We ran PBEsol on a (100)-oriented surface of Cu2La3Zn7 (space group C2/m) (4.4 Å film) and found that its surface energy σ is 1.13 J/m2.
When a (11-20)-oriented surface of AuBiSn (space group P3m1) (4.2 Å film) is calculated with PBEsol, the work function Φ is 4.43 eV.
We ran PBEsol0 on a V_Nb^× center (site 1 of 2) in GeMgNb2O8 (space group Cm) (36-atom cell) and found that its calculated energy of the lowest unoccupied state relative to the highest occupied state is 1.482 eV, its total spin magnetic moment of the cell is 5 μB and its largest local spin magnetic moment μ_spin is 1.286 μB.
We ran PBEsol on a (100)-oriented surface of ordered CdS0.4Te0.6 (space group Imm2) (8.8 Å film) and found that its surface energy σ is 0.28 J/m2.
We ran r2SCAN+D3(BJ) on an Ag_Hg center in Cs2HgK2Sb2 (space group R-3m) (1 in 4) and found that its total spin magnetic moment of the cell is 1 μB and its largest local spin magnetic moment μ_spin is 0.138 μB.
We ran r2SCAN on a V_S^× center (site 1 of 5) in Cd3Pb3S5Se (space group P1) (24-atom cell) and found that its average nearest-neighbor outward relaxation at the defect site is -0.038 angstrom and its maximum host-atom displacement Δr_max is 0.448 angstrom.
We ran LDA on a (110)-oriented surface of AlAuCaMg (space group C2/m) (8.1 Å film) and found that its average DOS within approximately ±0.2 eV of the Fermi level is 0.682 states/eV per atom.
We ran PBEsol on a (010)-oriented surface of BaLa5Sb6 (space group C2/m) (13.9 Å film) (remark: doubtful: this method may have relaxed the cell to another structure than the given one) and found that its work function Φ is 3.68 eV.
We ran r2SCAN+D3(BJ) on a V_Se^× center (site 4 of 5) in Se5TaTeZr2 (space group P1) (36-atom cell) and found that its average DOS within approximately ±0.4 eV of the Fermi level is 0.373 states/eV per atom.
We ran PBEsol+DMFT on a neutral W vacancy (site 3 of 3) in W7Mo5 (space group Cmmm) (24-atom cell) and found that its largest paramagnetic-state d-shell local moment at long times is 0.091 μB and its max. instantaneous d moment is 1.760 μB.
When an O_N center (next to 1 Hf and 5 Ti) in ordered Hf0.5Ti2.5N2 (space group P-1) (1 in 12) is calculated with HSE06, the energy of substitution is -0.98 eV.
When the (100) surface of LaNiGeN (space group P4/nmm) (5.7 Å film) is calculated with PBEsol, the work function Φ is 3.06 eV.
We ran TPSS on Ge2NbTiZr (space group Cmmm) (remark: doubtful: it includes the strain energy of another functional's geometry) and found that its ΔH_f is -0.73 eV atom⁻¹.
We ran r2SCAN+rVV10 on a W_Cd center in NaCl-type CdS (1 in 16) (remark: doubtful: the moment doesn't fit the electron count, so bands are partly filled on this k-mesh) and found that its total spin magnetic moment of the cell is 3.552 μB and its largest local spin magnetic moment μ_spin is 1.999 μB.
We ran r2SCAN on Al4As5Sc2Se (space group C2) and found that its cell volume per atom is 19.3 Å^3/atom.
We ran r2SCAN on the (001) surface of ScFe4Si2 (space group P42/mnm) (9.3 Å film) (remark: doubtful) and found that its work function Φ is 4.59 eV.
When B substituting for C (next to 5 Al) in Al4Zr2C5 (space group R-3m) (1 in 15) is calculated with r2SCAN, the unit cell dimension a is 3.350 angstrom, the c lattice constant is 41.38 angstrom, the average of the 5 shortest interatomic distances from the doping site is 2.082 angstrom and the relative change in volume per atom is 1.378 %.
When a V_F^× center (4-fold site) in CsF6LaPb (space group P3) (27-atom cell) is calculated with HSE06, the average nearest-neighbor outward relaxation at the defect site is 0.066 angstrom and the maximum host-atom displacement Δr_max is 0.391 angstrom.
When the (110) surface of TaRu (space group Cmmm) (9.0 Å film) is calculated with LDA, the average DOS within approximately ±0.2 eV of the Fermi level is 0.641 states/eV per atom.
We ran LDA on a Zn_Hg center in Cu2HgSeSiTe3 (space group Cm) (1 in 4) (remark: doubtful: it includes the strain energy of another functional's geometry) and found that its energy of substitution is -0.50 eV.
We ran r2SCAN+D3(BJ)-ATM+SOC on a Rh_Pt center in Pt2Si3 (space group P63/mmc) (25% Rh) and found that its average DOS within approximately ±0.4 eV of the Fermi level is 0.253 states/eV per atom.
When a V_S^× center in Ca4SSb2 (space group I-42d) (28-atom cell) is calculated with PBEsol, the calculated largest energy gap near the Fermi level is 0.373 eV and the calculated energy of the lowest unoccupied state relative to the highest occupied state is 0.373 eV.
When In3Pt2 (space group P-3m1) is calculated with r2SCAN, the unit cell dimension a is 4.562 angstrom and the c lattice constant is 5.580 angstrom. Experimentally, it has a = 4.53, c = 5.51 Å (D5_13).
We ran MACE-MPA-0 (machine-learned potential) on AuCuNi2Pb4 (space group P2/m) and found that its cell volume per atom is 21.7 Å^3/atom.